rev-vdW-DF2//r²SCAN+rVV10 run on Si(100)-(2×1), with one H on each dimer atom, reaction Si-H* + Mg(EtCp)2 → Si-Mg(EtCp)* + EtCpH (ligand exchange on a hydrogen-ended surface), 1.18 nm² cell (remark: not checked against measurements) finished: barrier height ΔE‡ referenced to the adsorbed reactant state = 1.20 eV, saddle-point energy relative to the reactant asymptote = 0.46 eV, reverse activation barrier E_a,r with respect to the adsorbed products = 0.63 eV, overall energy barrier including desorption (largest rise from any state to a subsequent one) = 1.20 eV